First-principles data

Formula  Space group  Theory  Result
Sr3Au4Al7  C2/m  r2SCAN  mean Bader basin volume (Sr) 17.9 Å³; mean Bader basin volume (Au) 34.4 Å³; mean Bader basin volume (Al) 14.6 Å³
MgAuAl3  I4mm  r2SCAN  bulk modulus 80 GPa
TiPd14Sn  P4/mmm  HSE06  calculated band gap 0.00 eV
Ag2Au4In3  C2/m  r2SCAN  reflectance (450 nm) 75 %; reflectance (550 nm) 76 %; reflectance (633 nm) 75 %; reflectance (650 nm) 75 %
CuZnS2  P-4m2  HSE06  calculated band gap 0.00 eV
Mg5AuZn2  I4/mcm  r2SCAN  mean Bader charge (Mg) 1.47 e; mean Bader charge (Au) -3.36 e; mean Bader charge (Zn) -2.00 e
NiInSn3  C2/m  r2SCAN  shear modulus 32.5 GPa; Young's modulus 84.0 GPa; Poisson ratio 0.29; density 7.70 g/cm³; hydrostatic bulk modulus 68.1 GPa; universal anisotropy index 0.32
Ba2NiTe3O12  R-3m  r²SCAN+U  hole mass (in the ab plane) 3.9 m_e; hole mass (along c) 2.7 m_e
Sc6IrBi2  P-62m  r2SCAN  states at the Fermi level 0.59 per eV per atom
K5AgO2Cl2  Cmmm  r²SCAN+rVV10  mean Bader charge (K) 0.82 e; mean Bader charge (Ag) 0.26 e; mean Bader charge (O) -1.31 e; mean Bader charge (Cl) -0.86 e
TiTa2C3  Immm  r2SCAN  elastic constant (C11) 610 GPa; elastic constant (C12) 131 GPa; elastic constant (C13) 196 GPa; elastic constant (C22) 699 GPa; elastic constant (C23) 134 GPa; elastic constant (C33) 602 GPa
Rh2VGe  Pmmn  r2SCAN  field gradient Vzz (Ge) 0.30 ×10²¹ V/m²; field gradient's asymmetry (Ge) 0.34; quadrupole coupling size (Ge) 1.45 MHz; highest NQR line (Ge) 0.239 MHz